crystal, space group, case, method, remark, result
Ag2GeSTe2, "Cmc21, orthorhombic", "(100) facet, 13.0 Å film", HSE, -, ionization energy 5.43 eV
rubidium calcium chloride, "P4/mbm, tetragonal", -, LDA, doubtful: it includes the strain energy of another functional's geometry, energy of formation -2.43 eV/atom
Ag3NO3Se, "R3c, rhombohedral", "Br replacing Se (Br(Se)), 1 in 4", DD-r2SCANH, -, calculated gap between filled and empty levels 0.000 eV; net spin moment of the cell 1 μB; largest spin moment on one atom 0.285 μB
TiSn2S6, R-3, "sheet, 1 layer", PBEsol+DMFT, -, largest lasting moment of a d shell in the paramagnet 0.000 μB; largest instantaneous moment of a d shell 1.380 μB
sodium silver fluoride (NaAgF4), "I4/mcm, tetragonal", "neutral Na-on-Ag antisite defect (Na(Ag)), 24-atom cell, from the pure elements", MACE-MPA-0 (machine-learned potential), "doubtful: the cell, or its vacuum, may be too small for this result", defect formation energy -0.28 eV
Cs2NH5, "Cm, monoclinic", "(010) facet, 8.8 Å film", r²SCAN, -, ionization energy 3.35 eV
Hf-Zr-Mo compound HfZrMo, -, "slab model of the (100) surface, about 8 Å thick", HISS, -, calculated band gap 0.00 eV
AlSBr, "C2/m, monoclinic", "Ge replacing Al (Ge(Al)), 1 in 12", LDA, -, net spin moment of the cell 0.999 μB; largest spin moment on one atom 0.241 μB
rubidium gallium fluoride (RbGaF3), "P1, triclinic", -, PBEsol+D3, -, calculated widest gap near the Fermi level 4.773 eV; calculated gap between filled and empty levels 4.773 eV
Co-Pd compound Co2Pd, "P-62m, hexagonal", "(10-10) facet, 15.5 Å film", GGA-PBEsol, -, surface energy 2.30 J/m2
Ta4Mo, R-3m, -, PET-OMat-S (machine-learned potential), -, volume 17.7 Å³/atom
magnesium cobalt boride (MgCoB), "P4/nmm, tetragonal", -, MACE-MPA-0 (machine-learned potential), -, energy of formation -0.20 eV/atom
InGaSTe, R3m, "sheet, 2 layers", HISS, -, mean electron mass 0.20 m_e
Co-Ni-Cu compound CoNiCu2, "R3m, rhombohedral", "(11-20) facet, 7.4 Å film", HSE, doubtful, work function 4.23 eV
Fr3OI, "P63/mmc, hexagonal", "(10-10) facet, 21.1 Å film", GGA-PBEsol, -, ionization energy 3.43 eV
CdHg2S2Se, "Cmc21, orthorhombic", "(010) facet, 7.3 Å film", GGA-PBEsol, -, ionization energy 5.60 eV
Hf-Pd-Ag compound HfPd6Ag, "P4/mmm, tetragonal", "Pt replacing Pd (Pt(Pd)) (next to 4 Ag and 8 Pd), 1 in 24", OFR2, -, density of states within about 0.4 eV of the Fermi level 0.779 states/eV per atom
ordered Cs0.75Rb0.25Br, "Cmmm, orthorhombic", "Se replacing Br (Se(Br)) (next to 5 Cs and 1 Rb), 1 in 16", r2SCAN+rVV10, -, calculated widest gap near the Fermi level 2.813 eV; calculated gap between filled and empty levels 0.746 eV
ordered LaPd2Ga1.5Al0.5, "P-4m2, tetragonal", "neutral Pd monovacancy (V(Pd)) (site 3 of 3), 30-atom cell, from the pure elements", GGA-PBEsol, -, defect formation energy 2.13 eV
indium monosulfide, "R-3m, rhombohedral", "ultrathin sheet, 2 layers", r2SCAN+D3(BJ)-ATM+SOC, -, hole mass (harmonic mean over directions) 4.990 m_e
antifluorite lithium oxide, -, "P replacing O (P(O)), 1 in 16", LDA, -, net spin moment of the cell 1 μB; largest spin moment on one atom 0.442 μB
L12 CrPt3, "Pm-3m, cubic", "Ca replacing Cr (Ca(Cr)), 1 in 8", GGA-PBEsol, doubtful, net spin moment of the cell 17.47 μB
ordered In0.75Ga1.25NAs, "P3m1, trigonal", "Zn replacing Ga (Zn(Ga)) (site 2 of 5), 6.67% Zn", r²SCAN, -, lattice constant a 3.685 Å; lattice constant c 24.92 Å; mean distance from the doped site to its 3 nearest neighbours 2.376 Å; change in volume per atom -0.438 %
ordered Cd0.2Hg0.4Zn0.4S, "R3m, rhombohedral", "(11-20) facet, 4.0 Å film", r2SCAN+SOC, doubtful: it includes the strain energy of another functional's geometry, surface energy 0.26 J/m2
scandium indium chromium oxide (ScInCrO6), "Fmm2, orthorhombic", -, PET-MAD-S 1.6 (machine-learned potential), -, volume 11.9 Å³/atom
strontium hafnate, "R-3c, rhombohedral", "vanadium replacing Hf, 1 in 6", r²SCAN, -, net spin moment of the cell 1 μB; largest spin moment on one atom 0.855 μB
Mn-Fe-Co compound MnFe3Co2, "Cmmm, orthorhombic", "(100) facet, 7.9 Å film", vdW-DF-cx, -, net moment 2.40 μB/atom
Cr-Co-Al compound CrCo5Al4, "P4/mmm, tetragonal", "(101) facet, 11.1 Å film", GGA-PBEsol, -, net moment 0.40 μB/atom
Mg-Pd-Sn compound MgPd4Sn2, "R-3m, rhombohedral", "(0001) facet, 7.2 Å film", r²SCAN, -, work function 4.29 eV
Ta7PbW8, Amm2, middle pair, HSE03, doubtful: it includes the strain energy of another functional's geometry, interaction energy of the pair (negative for attraction) -0.021 eV
Cs2RbFeF6, Fm-3m, "(110) surface, 13.0 Å film", HISS, -, calculated band gap 6.20 eV
TiS3, -, "neutral S-on-Ti antisite in a sheet, 32-atom cell", r²SCAN, doubtful, electron affinity 5.09 eV